| Crystal | Symmetry | Case | Theory | Remark | Result | measured |
|---|---|---|---|---|---|---|
| ZrO₂ | P4₂/nmc | (101) surface plane, slab thickness = 11.8 Å | PBE | - | ionisation energy 6.8 eV | - |
| ordered Ge₀.₂₅Si₀.₇₅O₂ | C2 | - | PBEsol | - | cell length a 7.096 Å; b 7.090 Å; c-axis length 6.990 Å | - |
| MgSe₂ | P6₃/mmc | phosphorus dopant on a selenium site (P(Se)), 1 out of 16 | PBEsol | - | density of states N(E) averaged over approximately E_F ± 0.4 eV 0.231 states/eV per atom | - |
| NbS | P6̄m2 | - | r2SCAN | - | formation energy per atom -1.1 eV/atom | - |
| wurtzite MgTe | P63mc | (10-10) surface, 7.9 Å film | r2SCAN+D4 | - | calculated lowest direct band-gap energy E_dir 3.122 eV | bulk MgTe (β, wurtzite, P63mc): band gap = 3.49 eV (direct) |
| Ce₂O₃ | P3̄m1 | - | HSE06 | - | maximum spin magnetic moment on a single atom 0.963 μB | - |
| Al₆As₅P | Cm | - | PBE0@PBE | - | calculated bandgap energy 2.7 eV | - |
| MoWTaAsP₂ | Cm | - | SevenNet-l3i5 (machine-learned potential) | - | G_Hill 72.86 GPa; E_VRH 192.9 GPa; Γ-point frequency of the computational cell's topmost phonon branch 396.1 cm^-1; formation energy referenced to the Amm2 phases of TaWMoP₃ and TaWMoAs₃ 25.73 meV atom⁻¹; VRH Poisson's ratio 0.324; speed of sound (longitudinal, polycrystalline) 5.159 km/s | - |
| Ge₇C | Cm | - | PBEsol | - | calculated bandgap energy 0.0 eV | - |
| W2SSe3 | P3m1 | Sb substituting for W (next to 3 S and 3 Se), 1 in 8 | PET-OMat-S (machine-learned potential) | doubtful: it includes the strain energy of another functional's geometry | substitutional energy 4.5 eV | - |
| Zn3CdSe2STe | Pmm2 | - | HSE06+D3(BJ) | - | calculated bandgap energy 1.9 eV | - |
| NiCoB₂ | Amm2 | (010) surface plane, slab thickness = 4.4 Å | PBE | - | surface formation energy 2.8 J m-2 | - |
| MgS₂ | R3̄m | (112̄0) surface plane, slab thickness = 9.8 Å | rVV10 | - | ionisation energy 5.1 eV | - |
| TaSiC₂ | P6₃mc | neutral silicon-on-carbon antisite (Si(C)) (next to 1 Si and 3 Ta), 32-atom supercell, elemental reference states | PBE | doubtful: it includes the strain energy of another functional's geometry | defect formation energy 2.9 eV | - |
| ordered BaGe₀.₅Si₀.₅ | Amm2 | neutral germanium-on-silicon antisite (Ge(Si)), 28-atom supercell, elemental reference states | PBE | doubtful: it includes the strain energy of another functional's geometry | defect formation energy -0.3 eV | - |
| BaPbLaPO6 | F-43m | - | MACE-MPA-0 (machine-learned potential) | - | cell volume per atom 14 Å³/atom | - |
| chalcopyrite MgSiAs₂ | - | (110) surface plane, slab thickness = 4.2 Å | PBE | - | surface formation energy 0.5 J m-2 | - |
| ordered Zr₀.₅Ti₀.₅O₂ | P2/c | (001) surface plane, slab thickness = 12.7 Å | WC | - | electron affinity (EA) 3.6 eV | - |
| ordered Hf₀.₅Ti₀.₅O₂ | Pc | (010) surface plane, slab thickness = 14.8 Å | HSEsol | - | calculated lowest direct band-gap energy E_dir 4.622 eV | - |
| ordered Ga₀.₈Al₀.₂P₀.₄As₀.₆ | I4̄m2 | (100) surface plane, slab thickness = 7.9 Å | PBEsol | - | surface formation energy 0.8 J m-2 | - |
| In4Sb3As | P-43m | neutral H interstitial, 32-atom cell, from the pure elements | PBE | doubtful | defect formation energy 0.8 eV | - |
| ordered Si₁.₅Ge₀.₅C | P2₁ | arsenic dopant on a germanium site (As(Ge)), 1 out of 4 | r2SCAN | - | cell length a 3.279 Å; b 5.523 Å; c-axis length 8.908 Å; mean dopant–neighbour distance over the 4 closest atoms 2.337 Å; relative change in mean atomic volume -0.411 % | - |
| ordered Ge₀.₂Si₀.₈ | R3̄m | boron dopant on a silicon site (B(Si)) (site 3 of 4), 1 out of 32 | GFN1-xTB (tight binding) | - | calculated largest spacing between adjacent energy levels near the Fermi level 0.320 eV; calculated energy of the lowest unoccupied state relative to the highest occupied state 0.000 eV | Ge0.2Si0.8 (alloy, amorphous): optical gap = 1.62 eV (film, hydrogenated (a-Si1-xGex:H), glow discharge) |
| YLaI₆ | R3 | - | PBE+D3(BJ) | - | D_calc 4.712 g/cc; mean nearest-neighbor separation 3.040 Å; cell length a 7.642 Å; c-axis length 20.68 Å; average distance between Y and its 6 nearest neighbours 3.024 Å; average distance between La and its 6 nearest neighbours 3.156 Å | - |
| NbBiSn₂O₆ | R3 | - | LDA | - | m_h* (harmonic average over directions) 0.599 mₑ | - |
| CsCl-type CoHf | - | (110) surface plane, slab thickness = 13.2 Å | rev-vdW-DF2 | not the ground state; doubtful: it includes the strain energy of another functional's geometry | surface formation energy 1.9 J m-2 | - |
| PbSiS₃ | R3c | - | PBEsol | - | formation energy per atom -0.4 eV/atom | - |
| ordered In₀.₇₅Ga₀.₂₅P | P4̄3m | - | PET-MAD-S 1.6+D3(BJ) (machine-learned potential) | - | formation energy referenced to the F4̄3m phases of InP and GaP 17.47 meV atom⁻¹ | - |
| Cu₃Ni | Pmmm | (110) surface plane, slab thickness = 4.1 Å | PBE | doubtful: it includes the strain energy of another functional's geometry | surface formation energy 1.9 J m-2 | - |
| ordered Hf₀.₅Zr₀.₅S₀.₅SeTe₀.₅ | - | sheet | rev-vdW-DF2 | - | alloy formation energy referenced to the corresponding Hf₂SSe₂Te and Zr₂SSe₂Te sheets 0.116 meV atom⁻¹ | - |
| wurtzite BN | - | oxygen dopant on a nitrogen site (O(N)), 1 out of 18 | PBE+D3 | doubtful: it includes the strain energy of another functional's geometry | substitutional energy 3.3 eV | - |
| ordered Si₀.₅Ge₀.₅O₂ | I4̄m2 | - | PBE | - | D_calc 2.374 g/cc; mean nearest-neighbor separation 1.635 Å; average distance between Si and its 4 nearest neighbours 1.617 Å; average distance between Ge and its 4 nearest neighbours 1.728 Å | - |